Computed values

CsH4AlO2F4 (C2/c), neutral H self-interstitial, supercell size: 24 atoms, reference: pure elements; SevenNet-0 (machine-learned potential); E_f: 2.5 eV
Ba2CuP2O8 (C2/m), (001) facet, 19.8 Å thin film; hybrid DFT (HSE06) (remark: not the ground state); magnetic moment per atom: 0.1 μB/atom
RbCaCl3 (I4/mcm), (100) facet, 3.7 Å thin film; DFT (r2SCAN); specific surface energy: 0.3 J/m2
MnPd3Al4 (P4/mmm), (110) surface, 8.4 Å film; hybrid DFT (HSE06) (remark: doubtful: it includes the strain energy of another functional's geometry); specific surface energy: 1.2 J/m2
InAl9Sb10 (P1), Sn substituting for Al (site 9 of 9), 1 in 18; MACE-MPA-0 (machine-learned potential); substitution energy: 0.6 eV
TaSe2 (R-3m), 2D sheet, thickness of 2 layers; LDA+SOC; D(E) averaged from about 0.2 eV below to about 0.2 eV above EF: 0.601 states/eV per atom
CoCuInBi (Pmc21), (110) surface, 6.4 Å film; WC; magnetic moment per atom: 0.3 μB/atom
MgZrPdAg (F-43m); rev-vdW-DF2; D(E) averaged from about 0.4 eV below to about 0.4 eV above EF: 0.684 states/eV per atom
Ga3AlSb4 (C2221), Ge substituting for Sb (next to 4 Ga), 1 in 16; hybrid DFT (HSE06); computed largest energy gap near the Fermi level: 0.964 eV; computed energy separation between the highest filled and lowest empty states: 0.000 eV
K4Sc2In2PO7 (P1), middle dopant–dopant configuration; DFT-PBEsol; pairwise interaction energy ΔE_int (positive = repulsive): -2.649 eV
Zr2AuAg (P4/mmm), neutral C interstitial, supercell size: 32 atoms, reference: pure elements; MACE-MPA-0 (machine-learned potential); E_f: -0.6 eV
Ag4Sn (I4/m), (110) facet, 13.8 Å thin film; DFT-PBEsol; computed Eg: 0.0 eV
Mg2C3 (Pnnm), Y substituting for Mg, 1 in 16; DFT (r2SCAN); unit cell dimension a: 5.281 Å; lattice constant b: 6.438 Å; lattice constant c: 3.737 Å; average bond length at the dopant site (5 nearest neighbors): 2.421 Å; volume change per atom: 1.851 %
CsCuBr3 (I4/mmm), (100) facet, 7.3 Å thin film; DFT (r2SCAN); specific surface energy: 0.1 J/m2
HfNi7As2 (I4/mmm), neutral Ni vacancy (4-fold site), 50-atom cell; DFT-PBEsol; D(E) averaged from about 0.4 eV below to about 0.4 eV above EF: 0.452 states/eV per atom
Sc2Ni3Si (P63/mmc), (10-10) facet, 8.6 Å thin film; hybrid DFT (HSE06) (remark: doubtful: it includes the strain energy of another functional's geometry); specific surface energy: 1.9 J/m2
La2CoPdC (P4/mmm), Zn on the Pd site, substitution level 1/6; hybrid DFT (HSE06); D(E) averaged from about 0.4 eV below to about 0.4 eV above EF: 0.405 states/eV per atom
Sr2CaPdAl3Ge2 (Amm2); DFT-PBEsol; cell volume per atom: 22 Å3/atom
ordered InTe0.25Se0.375S0.375, neutral antisite In on the Se sublattice (site 2 of 3) in a sheet, supercell of 32 atoms; DFT-PBEsol (remark: doubtful); total magnetization of the cell: 0.329 μB; maximum local spin moment: 0.026 μB
Ru3NiAl6 (Amm2); EV93; D(E) averaged from about 0.2 eV below to about 0.2 eV above EF: 0.372 states/eV per atom
MoVS4, neutral V-on-Mo antisite in a sheet, 36-atom cell, from the pure elements; PET-OMat-S (machine-learned potential); E_f: 0.1 eV
antifluorite Mg2Ge; DSH; computed largest energy gap near the Fermi level: 0.511 eV; computed energy separation between the highest filled and lowest empty states: 0.511 eV [experimental value: band gap 0.57 eV (0 K, indirect)]
Pd6CuZn2 (Fmmm), (100) surface, 8.0 Å film; DFT (r2SCAN) (remark: doubtful); D(E) averaged from about 0.2 eV below to about 0.2 eV above EF: 0.539 states/eV per atom
NiTeO4 (Imma); TASK (remark: not the ground state); computed largest energy gap near the Fermi level: 1.519 eV; computed energy separation between the highest filled and lowest empty states: 1.519 eV
ZrAl2Si (I4/mmm), (100) facet, 7.7 Å thin film; MS-PBEl; specific surface energy: 1.6 J/m2
MnPt5P (P4/mmm); DFT-PBEsol; cell volume per atom: 15 Å3/atom
Y3PdAg2 (P-3m1), (11-20) facet, 7.5 Å thin film; DFT-PBEsol; WF: 3.3 eV
Hf2Pd2Au, (001)-cut slab, slab thickness of about 10 Å, indexed in the ordered cell, Au atoms nearest the surface replaced with Ni; DFT-PBEsol; D(E) averaged from about 0.2 eV below to about 0.2 eV above EF: 0.660 states/eV per atom
BaTa2O6 (P-31m), (11-20) facet, 8.0 Å thin film; BLYP; E_vac − E_VBM: 7.0 eV
ZnSnO3 (Pnc2); DFT-PBEsol; transverse sound velocity vt of the polycrystalline aggregate: 2.982 km s⁻¹; θD^el: 447.7 K
D019 Mn3Ga (P63/mmc); DFT (LDA) (remark: not the ground state); D(E) averaged from about 0.4 eV below to about 0.4 eV above EF: 1.255 states/eV per atom; spin polarisation near the Fermi level: -4.40 %; maximum local spin moment: 2.920 μB [experimental value: ordered moment 2.4 μB (D0_19, for Mn)]
Ba2MoO4 (I4/mmm), (001) facet, 20.2 Å thin film; OFR2 (remark: doubtful: it includes the strain energy of another functional's geometry); specific surface energy: 0.5 J/m2